Simulation summary

We ran DFT (r2SCAN) on TlYO3 (thallium yttrium oxide) [R-3] and found that its nearest neighbours (Tl–O) is 2.22 Å and its nearest neighbours (Y–O) is 2.23 Å.
We ran DFT (r2SCAN) on Au14ZnGa intermetallic [Cmmm] and found that its nearest neighbours (Au–Ga) is 2.82 Å, its nearest neighbours (Au–Zn) is 2.83 Å and its nearest neighbours (Au–Au) is 2.85 Å.
When Y7S (yttrium sulfide) [Cmcm] is calculated with DFT (r2SCAN), the nearest neighbours (Y–S) is 2.84 Å and the nearest neighbours (Y–Y) is 3.47 Å.
When RhIr2Zn3Ga3 [P-62m] is calculated with DFT (r2SCAN), the nearest neighbours (Rh–Ga) is 2.53 Å, the nearest neighbours (Ir–Ga) is 2.55 Å and the nearest neighbours (Ir–Zn) is 2.66 Å.
When Li3CeTh2Te6 [C2/m] is calculated with r2SCAN+rVV10, the nearest neighbours (Li–Te) is 2.98 Å, the nearest neighbours (Th–Te) is 3.16 Å and the nearest neighbours (Ce–Te) is 3.20 Å.
We ran r2SCAN+U on Tb2CuS2O14Te2 [P-1] and found that its nearest neighbours (S–O) is 1.46 Å, its nearest neighbours (Te–O) is 1.89 Å, its nearest neighbours (Cu–O) is 1.94 Å and its nearest neighbours (Tb–O) is 2.28 Å.
When Ce3NbO4S3 [Pbam] is calculated with DFT (r2SCAN), the nearest neighbours (Nb–O) is 1.86 Å, the nearest neighbours (Ce–O) is 2.31 Å, the nearest neighbours (Nb–S) is 2.56 Å and the nearest neighbours (Ce–S) is 2.94 Å.
We ran DFT (r2SCAN) on BaRh4Ge6 (barium rhodium germanide) [I-42m] and found that its nearest neighbours (Rh–Ge) is 2.41 Å and its nearest neighbours (Ba–Rh) is 3.23 Å.